We ran r2SCAN+rVV10 with HSE06 band edges on SbI3(10-11) (R-3)/SnO2(110) (P42/mnm) and found that its valence band offset of SbI3 with respect to SnO2 is 2.06 eV and its conduction band offset of SbI3 with respect to SnO2 is 1.40 eV. When I4/mmm Ca4As2O(101) on R-3m RbHoS2(0001) is calculated with r2SCAN+rVV10 with HSE06 band edges (remark: 4f levels left out), the valence band offset of Ca4As2O with respect to RbHoS2 is 1.80 eV and the conduction band offset of Ca4As2O with respect to RbHoS2 is 0.507 eV. When BaAgP(10-10) (P63/mmc)/GeS(100) (Pnma) is calculated with r2SCAN+rVV10 with HSE06 band edges, the valence band offset of BaAgP with respect to GeS is 1.22 eV and the conduction band offset of BaAgP with respect to GeS is 0.263 eV. When Ba2PbO4(001) (I4/mmm)/ZrO2(111) (Fm-3m) is calculated with r2SCAN+rVV10 with HSE06 band edges, the valence band offset of Ba2PbO4 with respect to ZrO2 is 0.281 eV and the conduction band offset of Ba2PbO4 with respect to ZrO2 is -2.31 eV. We ran r2SCAN+rVV10 with HSE06 band edges on TbNiSb(110) (F-43m)/Cu2SiSe3(010) (Cc) (remark: 4f levels left out) and found that its valence band offset of TbNiSb with respect to Cu2SiSe3 is 0.546 eV and its conduction band offset of TbNiSb with respect to Cu2SiSe3 is -0.420 eV. When TeO3(01-12) (R-3c)/MnF2(100) (P42/mnm) is calculated with r2SCAN+rVV10 with HSE06 band edges, the valence band offset of TeO3 with respect to MnF2 is -1.03 eV and the conduction band offset of TeO3 with respect to MnF2 is -2.70 eV. We ran r2SCAN+rVV10 with HSE06 band edges on InGaP2(100) (P-4m2) [zincblende (110)]/CaMg2Sb2(0001) (P-3m1) and found that its valence band offset of InGaP2 with respect to CaMg2Sb2 is -0.610 eV and its conduction band offset of InGaP2 with respect to CaMg2Sb2 is -0.00372 eV. When SrHfO3(010) (Pnma)/GaAs(100) (F-43m), fit 2 is calculated with r2SCAN+rVV10 with HSE06 band edges, the valence band offset of SrHfO3 with respect to GaAs is -2.72 eV and the conduction band offset of SrHfO3 with respect to GaAs is 1.72 eV.